{"compound": "platinum molybdenum selenide PtMoSe₄", "space_group": "P2/m", "method": "GFN1-xTB (tight binding)", "remark": "doubtful: it relaxed to a cell whose proportions differ from the given one's by over 8%", "volume [Å3/atom]": 20.2}
{"compound": "CdSiNCl", "space_group": "P3m1", "method": "rev-vdW-DF2", "volume [Å3/atom]": 18.0}